Calculated properties

Ba₂CdB₂O₆, thin film exposing the (100) face, around 8 Å in thickness
functional: DFT-LDA
electron affinity χ: 1.88 eV

SnGe₂Se₂Te(010) surface (No. 36), 9.1 Å thin film
functional: vdW-DF2
electron affinity χ: 4.07 eV

KLiZnO₂(110) surface (No. 12), 9.4 Å thin film
functional: OFR2
electron affinity χ: 1.76 eV

SrAuP(112̄0) surface (No. 187), 6.4 Å thin film
functional: hybrid DFT (HSE06)
remark: doubtful
electron affinity χ: 3.50 eV

Nb₂Sn₃S₁₀ (No. 12), 2D sheet, 1-layer-thick film
functional: TASK
electron affinity χ: 5.51 eV

Hg4ZnS5 (I-4m2), (100) surface, 6.1 Å film
functional: DFT (r2SCAN)
electron affinity χ: 4.45 eV

Zn2SiF8 (C2/m), (100) surface, 8.7 Å film
functional: DFT (PBEsol)
electron affinity χ: 4.30 eV

MgHg2SSe2 (Cmc21), (010) surface, 7.3 Å film
functional: DFT (r2SCAN)
electron affinity χ: 4.40 eV

Ag2SiAs2 (I-42d), (110) surface, 14.4 Å film
functional: vdW-DF3-opt2
electron affinity χ: 4.24 eV

Cs₂PbCl₆(101̄0) surface (No. 164), 6.3 Å thin film
functional: DFT-LDA
electron affinity χ: 4.75 eV

BaTeS₃(001) surface (No. 62), 22.0 Å thin film
functional: DFT (PBEsol)
electron affinity χ: 3.04 eV

ordered Sr₀.₇₅Ca₀.₂₅S(110) surface (No. 123), 14.7 Å thin film
functional: r²SCAN+D3(BJ)-ATM
electron affinity χ: 1.89 eV